Computed values

At the r²SCAN level, Ni migration by the interstitial mechanism in Ta4N5 (I4/m) shows a Bader charge of Ni in the lowest-energy configuration of 0.43 e, a μ(Ni) in the lowest-energy state of 0 μB, a relaxation volume Ω_rel of the lowest-energy state of 4.5 Å3 and a nearest nickel-nitrogen separation in the lowest-energy state of 1.88 Å.
At the r²SCAN level, Ni_i in NbC (niobium carbide) (Fm-3m, No. 225) shows a QTAIM atomic charge q(Ni) of 0.10 e, a Ni magnetic moment of 0 μB, a V_rel of 14.2 Å3, a shortest Ni-C interatomic distance of 1.95 Å and a shortest Ni-Nb interatomic distance of 2.27 Å.
At the r²SCAN level, an extra Ni atom in amorphous Ga2O3 (charge +2, mean over cells) (remark: a learned potential made the glass) shows a Ni Bader charge, transition-state configuration of migration of 1.22 e, a N↑ − N↓ at the saddle point of migration of 2 μB, a nearest-neighbor distance of Ni at the transition state of migration of 1.92 Å and a distortion energy of the amorphous matrix at the saddle point for migration of 3.27 eV.
According to r²SCAN, vacancy-mediated Ni diffusion in ZrC (zirconium carbide) (Fm-3m, No. 225) (on C's site, paired with a vacancy of C) has a q_Bader(Ni) at the transition state of -0.97 e, a magnetic moment of Ni at the transition state of 0 μB, a relaxation volume ΔV_rel at the transition state of 15.9 Å3, a minimum Ni-C distance at the transition state of 1.95 Å and a minimum Ni-Zr distance at the transition state of 2.41 Å.
According to r²SCAN, an extra Ni atom in organosilicate glass (SiCOH) with CH2 as a quarter of its bridges (charge 0, mean over cells) (remark: the glass is a bond-switching model) has a Ni Bader charge, transition-state configuration of migration of 0.27 e, a N↑ − N↓ at the saddle point of migration of 0.0 μB, a nearest-neighbor distance of Ni at the transition state of migration of 1.53 Å and a distortion energy of the amorphous matrix at the saddle point for migration of 1.40 eV.
At the r²SCAN level, an interstitial Ni in organosilicate glass (SiCOH), CH3/Si = 1/3 (charge 0, mean over cells) (remark: the glass is a bond-switching model) shows a Ni Bader charge, transition-state configuration of migration of 0.23 e, a N↑ − N↓ at the saddle point of migration of 0.0 μB, a nearest-neighbor distance of Ni at the transition state of migration of 1.73 Å and a distortion energy of the amorphous matrix at the saddle point for migration of 0.40 eV.
At the r²SCAN level, nickel interstitial in amorphous MgSiO3 (charge +3, mean over cells' lowest sites) (remark: a learned potential made the glass; charge or spin leaves the guest in some cells) shows an electrons lost by Ni according to Bader charge analysis of 1.36 e and a total spin magnetic moment of 1 μB.
At the r²SCAN level, an extra Ni atom in amorphous GeS2 (charge 0, mean over cells' lowest sites) (remark: a learned potential made the glass; the guest binds to a flaw of the glass in some cells) shows an electrons lost by Ni according to Bader charge analysis of 0.59 e and a total spin magnetic moment of 1 μB.
According to r²SCAN, nickel interstitial in amorphous HfAl2O5 (charge 0, mean over cells' lowest sites) (remark: a learned potential made the glass) has an electrons lost by Ni according to Bader charge analysis of 0.09 e and a total spin magnetic moment of 0.0 μB.
At the r²SCAN level, cleavage along a (0001) plane doped with Ni at Ru sites in Ru (P63/mmc, No. 194) (3.95 Ni per nm² or 1 per 4 primitive cells of the plane, neutral cell, cut between atomic planes 2.13 Å apart, with Ni on the relaxed surface after cleaving) shows a QTAIM atomic charge q(Ni) of -0.01 e, a shortest Ni-Ru interatomic distance of 2.544 Å and a vertical position of Ni with respect to the outermost host atom (positive outward) of -0.01 Å.